RuCoAl₂ (I4/mmm), uniaxially strained by +2% along [100] | SCAN (remark: doubtful) | density of states within about 0.2 eV of the Fermi energy: 0.326 states/eV per atom
CrMoN2 (P-3m1) | r2SCAN (remark: doubtful) | net spin moment: 0.41 μB per atom
AuBi₃ (P4/mmm) | SevenNet-0 (machine-learned potential) | average volume per atom: 32.2 Å³/atom
ZrO2 (Pnma) | PET-OMAD-S (machine-learned potential) | Voigt–Reuss–Hill shear modulus: 23.31 GPa | Young's modulus (Voigt–Reuss–Hill average): 65.52 GPa | Poisson's ratio (Voigt–Reuss–Hill average): 0.406 | polycrystalline P-wave velocity: 6.709 km s⁻¹ | transverse wave speed c_T in a polycrystalline solid: 2.673 km s⁻¹ | Debye temperature from elastic wave velocities: 327.3 K; vs experiment: ZrO2 (baddeleyite, P21/c): shear modulus = 97 GPa; ZrO2 (phase not stated): Young's modulus = 200 GPa, Poisson's ratio = 0.3 (commercial gauge block ceramic), longitudinal speed of sound = 7020 m/s (ceramic, sample density 5.70 g/cm3), transverse speed of sound = 3660 m/s, or 3.66 km/s (ceramic, sample density 5.70 g/cm3)